Simulation summary

r²SCAN on r²SCAN+rVV10 geometries predicts that intact adsorbed BF3 on O(2×2)/Ru(0001) surface with hcp-site O at 1/4 ML coverage (adsorbate coverage of 0.99 per nm²) has a WF after adsorption of 6.08 eV.